Computed values

formula; space group; case; method; remark; E(α = 1 μm⁻¹) [eV]
BaSiN2; Cmce; gap: HSE06, wavelength: 589, thickness: 500; r2SCAN with independent particles and HSE06's gap, where absorption reaches 1 per μm; by direct transitions alone, 0.34 eV above the indirect gap; 4.49
Ag7CuCr8Hf8S32; Fmm2; gap: HSE06, wavelength: 589, thickness: 500; r2SCAN with independent particles and HSE06's gap, where absorption reaches 1 per μm; -; 1.68
In2SiS3; P-1; gap: G0W0, wavelength: 589, thickness: 500; r2SCAN with independent particles and G0W0's gap, where absorption reaches 1 per μm; by direct transitions alone, 0.29 eV above the indirect gap; 2.69
Ag2Zn2Mo3O12; P1; gap: HSE06, wavelength: 589, thickness: 500; r2SCAN+U with independent particles and HSE06's gap, where absorption reaches 1 per μm; by direct transitions alone, 0.26 eV above the indirect gap; 3.81